Calculated properties

α-aluminum fluoride, substitutional La impurity at the Al site (LaAl)
functional: HSE06
remark: a charge may not be stable
emission linewidth at room temperature for electron capture by the +1 charge state: 1.09 eV